DFT (r2SCAN) gives interstitial Br in IrAl (Pm-3m) (another low site, Br next to 2 Al and 4 Ir, 1.57 Å from the nearest ideal Al site) (remark: the real crystal is probably full of vacancies, unlike this ideal one) a Bader charge on Br of -0.72 e and a Br Bader volume of 15.5 Å^3.